DFT results

With r2SCAN on HSE06 geometries, we obtain for O_i–Sn_Ga in monoclinic IGZO in P2/m, no. 10 (Ga and Zn ordered in rows, charge 0, spin 1/2, about C1 symmetry, nucleus: In with 7 O at 2.17 to 2.38 Å, 2.38 Å from the atom with the most spin) (remark: this charge is never the stable one) a quadrupolar coupling constant C_Q of ¹¹⁵In of 177 MHz and a Voronoi spin population of the atom of -0.004 electrons.
Calculations on the ligand transfer F* + SiCl4 → Cl* + SiFCl3, which hands Cl to a top Zn atom (originally bonded to 4 F and 1 O) on fluorinated wurtzite ZnO(10-10) with 11.9 F/nm² (1.34 nm² surface cell) with transition-state theory on HSE06-D3(BJ)//r2SCAN+rVV10 (remark: r2SCAN+rVV10 missed its lab check on barriers; the surface is metastable, as it has a lower form) yield a log10(rate/s⁻¹) per free site, from the gas at 1 Torr and 150 °C of -0.4, a log10(rate/s⁻¹) per free site, from the gas at 1 Torr and 250 °C of -0.1, a log10(rate/s⁻¹) per free site, from the gas at 1 Torr and 350 °C of 0.1, a log10 of the rate constant (s⁻¹) from the adsorbed state at 150 °C of 4.5, a log10 of the rate constant (s⁻¹) from the adsorbed state at 250 °C of 5.9 and a log10 of the rate constant (s⁻¹) from the adsorbed state at 350 °C of 6.8.
With ωB97M-V//ωB97X-D3(BJ), we obtain for the loss of O⁻ from RuO2 on gas-phase electron attachment to leave neutral RuO (remark: not checked against measurements; unsure, as CCSD(T) disagrees) a thermodynamic threshold energy at 0 K of 3.76 eV.
With HSE06, we obtain for Va_C–As_Si in 4H-silicon carbide in P63mc, no. 186 (at h-C and h-Si lattice sites, total magnetization 0 μB for q = +1 and 1 μB for q = 0) a (+1/0) charge transition level above the VBM of 2.04 eV and a (+1/0) charge transition level below the CBM of 1.10 eV.
With HSE06, we obtain for C_i–Sb_Si in c-silicon (charge 0, spin 1/2, about Cs symmetry, nucleus: Si with 1 C at 1.77 Å, 2 Si at 2.31 Å and 1 Sb at 2.67 Å, 2.74 Å from the atom with the most spin) (remark: the isotropic part lacks core polarization) a ²⁹Si isotropic hyperfine coupling constant of -29.0 MHz and a b(²⁹Si) (A∥ = a + 2b) of 0.62 MHz.
Calculations on the gas-phase ion-pair formation e⁻ + ZnCl(OiPr) → Zn(OiPr)⁺ + Cl⁻ + e⁻ with r2SCAN-D4//ωB97X-D3(BJ) (remark: not checked against measurements) yield a thermodynamic threshold energy at 0 K of 8.97 eV.
With PBEsol, we obtain for the step along [001] on the (110) surface of W in Im-3m (unreconstructed, one layer high, from the vicinal (210) surface with terraces 6.7 Å wide) a decrease in step formation energy per step period upon structural relaxation of 233 meV, an excess broken bonds over the flat terrace per repeat unit of the step edge (bond length ≤ 3.28 Å) of 2, a periodicity L along the step direction of 3.16 Å and a step height of 2.23 Å.
Calculations on SiCl2_ads → SiCl_ads + Cl_ads on silicon-terminated tetragonal WSi2(112) with harmonic transition-state theory on r2SCAN+rVV10//rev-vdW-DF2 (remark: the same calculation in rev-vdW-DF2 missed its lab check on barriers) yield a decadic logarithm of the forward rate coefficient in s⁻¹ at 200 °C of 8.8, a decadic logarithm of the forward rate coefficient in s⁻¹ at 300 °C of 9.4, a decadic logarithm of the forward rate coefficient in s⁻¹ at 400 °C of 9.9, a log10 k_b (s⁻¹ per site, unit coverages) at 300 °C of 6.7 and a log10 γ at 300 °C, γ = reaction probability per gas-surface collision of 0.0.
With r2SCAN+rVV10, we obtain for the etch step (*O)3Ge(OH) + HCl(g) → (*O)3GeCl + H2O(g) (HCl replacing OH; Ge in place of the reacting Si atom) on α-cristobalite SiO2(101) with 4.9 single silanols per nm² (1.63 nm² cell) (remark: not checked against measurements) a pre-reaction adsorption energy (negative = favorable) of -0.40 eV, a ΔE_rxn with reactants and products at infinite separation of -0.11 eV, a ΔE_r for the most favorable site identified (isolated reactants → isolated products) of -0.20 eV, a ΔE_rxn from isolated reactants to adsorbed products (before desorption) of -0.50 eV and an E_des of the gaseous product of 0.40 eV.
With r2SCAN ΔSCF, we obtain for Si_Al–B_Al in wurtzite aluminum nitride in P63mc, no. 186 (charge +1, atom: Si with 4 N at 1.72 to 1.79 Å, part of the defect) (remark: such values missed their lab check; the frozen core may make Si's shifts 10 to 20% too large) a ΔE_B(Si 2p) relative to Si_Al (q = +1) of -0.50 eV, an initial-state contribution to the Si 2p core-level shift relative to substitutional Si on the Al site in charge state +1 of -0.50 eV and a final-state contribution to the Si 2p core-level shift relative to Si on the Al site in charge state +1 of 0.00 eV.
Calculations on the acetic acid attack in water that cleaves the Si–O bond of a Si(OSiH3)F2-OSiH3 cluster used to model SiO2 (associative pathway, 3 additional explicit waters, etchant concentration 1 mol/L) with ωB97M-V/SMD//B3LYP-D4 (remark: this method missed its lab check) yield a Gibbs free energy of association of the separated reactants into the reactant complex at 25 °C of 26.9 kJ/mol, a ΔG(separated reactants → intermediate adduct) at 25 °C of 49.2 kJ/mol, a Gibbs free energy of TS2 (Si–O bond cleavage with 2 H transfers) relative to the separated reactants at 25 °C of 77.1 kJ/mol and a G(product complex) − G(separated reactants) at 25 °C of 65.2 kJ/mol.
With rev-vdW-DF2, we obtain for CH3C(CH)OH adsorbed on Cu(111) (remark: this method missed its lab check) a reaction energy to form it from the gases CH4, H2O and H2 of 3.42 eV.